DFT results

Task: estimate the DFT (PBEsol) result for GePbN2O in Cm, monoclinic (remark: without LO-TO splitting).
Answer: highest zone-center phonon frequency 739 cm⁻¹

Q: What does DFT-LDA give for AlGa2In3Sb6 in P3m1, trigonal?
A: The volume is 30.9 Å³ per atom.

Task: estimate the r2SCAN meta-GGA result for ZrNbMo in Imma.
Answer: lattice constant a 5.361 Å, lattice constant b 5.582 Å, lattice constant c 7.688 Å, density 8.087 g/cm³ and mean distance to the nearest neighbour 2.859 Å

Q: What does PET-OMat-S (machine-learned potential) give for Cu2CoCa in R3m, rhombohedral?
A: The elastic constant C44 is 14.07 GPa, the Poisson's ratio (Hill average) is 0.296, the longitudinal speed of sound in a polycrystal is 4.443 km/s, the transverse speed of sound in a polycrystal is 2.392 km/s and the elastic Debye temperature is 304.6 K.

Q: What does optPBE-vdW give for Sr4N2HCl in R-3m, rhombohedral?
A: The formation energy is -1.22 eV per atom.

Q: What does HSE06 hybrid DFT give for Hg4ZnSSeTe3 in Cm, monoclinic?
A: The computed band gap is 0.00 eV.

Task: estimate the PBEsol+DMFT result for SiRu2O6 in P-31m.
Answer: largest lasting moment of a d shell in the paramagnet 0.570 μB, largest instantaneous moment of a d shell 1.651 μB and mass enhancement of the quasiparticles 1.558

Q: What does PET-OMat-S (machine-learned potential) give for NbGa3 in I4/mmm (+1.6% uniaxial strain along [001], other dimensions held)?
A: The lowest optical phonon at the zone centre (negative if imaginary) is 80.90 cm⁻¹.